Calculated properties

| Crystal | Symmetry | System | Method | Remark | Result |
|---|---|---|---|---|---|
| trigonal Pt2La2SbP (11-20) surface | P3m1 | 8.8 Å thick film | r2SCAN | - | surface energy 1.0 J/m² |
| Cs2InBr5 | I4mm | - | PBEsol | - | average ε∞ 3.114; static refractive index n(0) averaged over directions 1.765 |
| trigonal Zn2Ni3Hf | P-3m1 | copper substituting for zinc (Cu_Zn) (next to 3 Hf, 8 Ni and 3 Zn), substitution level 1/12 | PBEsol | - | ΔE_sub 0.4 eV |
| chalcopyrite copper gallium disulfide | I-42d | palladium substituting for copper (Pd_Cu), substitution level 1/8 | r2SCAN | - | cell length a 5.338 Å; c-axis lattice parameter 10.54 Å; mean dopant-site bond length (CN = 4) 2.392 Å; change in cell volume per atom 1.003 % |
| orthorhombic CuY3O | Cmcm | - | r2SCAN | - | volume 20 Å³ per atom |
| Na4LiSbO5 | Cm | - | r2SCAN50 | - | calculated energy gap 6.8 eV |
| PtPdAgGa | P4mm | neutral Ga vacancy, 32-atom cell, from the pure elements | HSE06 | doubtful: it includes the strain energy of another functional's geometry | defect formation enthalpy ΔHf 2.0 eV |
| monoclinic Sn2Ge3S2Se3 | Cm | neutral missing selenium atom (v_Se) (site 2 of 3), 30-atom supercell, elemental reference states | r2SCAN | doubtful: it includes the strain energy of another functional's geometry | defect formation enthalpy ΔHf 2.2 eV |
| cubic SnCoRuMn (110) surface | F-43m | 4.3 Å thick film | PBEsol+SOC | - | magnetic moment per atom 0.9 μ_B/atom |
| monoclinic Bi4Se2S | C2/m | - | rev-vdW-DF2 | - | calculated energy gap 0.0 eV |
| tetragonal TaSr2O4 (100) surface | I4/mmm | 10.0 Å thick film | r2SCAN+D3(BJ)-ATM | - | DOS within ~0.2 eV of EF 0.343 states/eV per atom |
| orthorhombic Cs4Cu2SbBi | Amm2 | zinc substituting for copper (Zn_Cu), 12.5% Zn substitution | PBEsol | doubtful: the moment doesn't fit the electron count, so bands are partly filled on this k-mesh | total spin moment ms of the cell 0.750 μB; maximum atom-resolved spin moment 0.063 μB |
| tetragonal Cd4MgSe5 (100) surface | I-4 | 14.4 Å thick film | HSE06 | - | surface energy 0.6 J/m² |
| hexagonal ZnSrGe | P-6m2 | - | HSE06 | - | calculated energy gap 0.0 eV |
| monoclinic Sb2AsTeS | C2/m | - | HSE06+D3(BJ) | doubtful: it includes the strain energy of another functional's geometry | enthalpy of formation -0.1 eV per atom |
| orthorhombic Ga3Sr2 | Cmcm | - | PBEsol | - | enthalpy of formation -0.5 eV per atom |
| hexagonal Al2Fe6B | P-62m | neutral missing iron atom (v_Fe) (14-fold site), 27-atom supercell, elemental reference states | r2SCAN | - | defect formation enthalpy ΔHf 2.0 eV |
| monoclinic RbSO2H | C2/m | neutral missing rubidium atom (v_Rb) (10-fold site), 40-atom host supercell | PBEsol | doubtful: the cell isn't fully relaxed | total spin moment ms of the cell 1 μB; maximum atom-resolved spin moment 0.254 μB |
| rhombohedral Cu3Ti3S8 | R-3m | - | PBEsol | - | enthalpy of formation -1.0 eV per atom |
| Ir5Mn | - | (010)-cut slab, ~11 Å thick, outermost Ir replaced by Pt | HSE06 | - | calculated energy gap 0.0 eV |
| Ga3Al4PAs6 | Cm | Si substituting for Ga (next to 2 As and 2 P), 1 in 6 | LDA | doubtful: it includes the strain energy of another functional's geometry | ΔE_sub 1.2 eV |
| hexagonal YCaS2 (11-20) surface | P6_3/mmc | 9.7 Å thick film | r2SCAN | - | mean NN distance 2.702 Å; film thickness measured between the outermost atomic centers 7.807 Å; shortest interatomic distance 2.627 Å |
| monoclinic ZrHf5C4N2 | C2/m | - | SevenNet-l3i5 (machine-learned potential) | - | volume 12 Å³ per atom |
| tetragonal MoTi2Ge2 (101) surface | P4/mbm | 12.3 Å thick film | r2SCAN+SOC | - | DOS within ~0.2 eV of EF 0.587 states/eV per atom |